With DFT (PBEsol), we obtain for the (100) surface of U2Co2In [P4/mbm] (7.3 Å film) a density of states within about 0.2 eV of the Fermi energy of 2.021 states/eV per atom, a spin polarisation in the vicinity of the Fermi level of 41.63 % and a largest local magnetic moment (spin contribution) of 1.815 μ_B.
With optB86b-vdW, we obtain for orthorhombic CaMgGe [Pnma, orthorhombic] (remark: doubtful: it includes the strain energy of another functional's geometry) a ΔH_f of -0.6 eV atom⁻¹.
Calculations on the point defect Sb_Sn in orthorhombic MgCd3Sn2O8 [Imm2, orthorhombic] (substituted fraction x = 1/4) with OFR2 (remark: doubtful: it includes the strain energy of another functional's geometry) yield an energy of substitution of 1.3 eV.
Calculations on the neutral point defect V_Mo (next to 12 Fe and 4 Mo) in trigonal Mo3RuFe8 [P3m1, trigonal] (36-atom host supercell, chemical potentials taken from the elemental phases) with DFT (r2SCAN) (remark: doubtful) yield a defect formation enthalpy ΔH_f of 3.1 eV.
With DFT (PBEsol), we obtain for a thin (100)-oriented layer of MnNi4Ge (thickness ≈ 11 Å, indices referred to the ordered cell, Pd substituted for the outermost Ni) a calculated band gap of 0.0 eV.
With DFT (PBEsol), we obtain for the trigonal Pt3NiAl5 (11-20) surface [P3m1, trigonal] (4.1 Å thick) (remark: doubtful) a density of states within about 0.2 eV of the Fermi energy of 0.561 states/eV per atom.
With DFT (PBEsol), we obtain for the hexagonal ScAl2 (11-20) surface [P6/mmm, hexagonal] (13.4 Å thick) a surface energy of 1.4 J/m2.
With DFT (r2SCAN), we obtain for the point defect Ti_Sc (14-fold site) in tetragonal Mg4Sc3Ag [P4/mmm, tetragonal] (substituted fraction x = 1/12) a spin polarisation in the vicinity of the Fermi level of 6.16 %.
Calculations on monoclinic Na2LaSbTe4 [P2/m, monoclinic] with DFT (r2SCAN) yield a volume of 33 Å³/atom.
Calculations on the point defect Pb_Al in rhombohedral Ba2Mg3Al [R-3m, rhombohedral] (substituted fraction x = 1/4) with hybrid DFT (HSE06) yield a density of states within about 0.4 eV of the Fermi energy of 0.640 states/eV per atom.
With DFT (r2SCAN), we obtain for the neutral point defect V_Al in hexagonal Y3FeAl3Sn2 [P-62m, hexagonal] (27-atom host supercell, chemical potentials taken from the elemental phases) a defect formation enthalpy ΔH_f of 2.4 eV.
Calculations on hexagonal Hf3IrAu2Al3 [P-62m, hexagonal] with r2SCAN+SOC yield a density of states within about 0.2 eV of the Fermi energy of 0.458 states/eV per atom.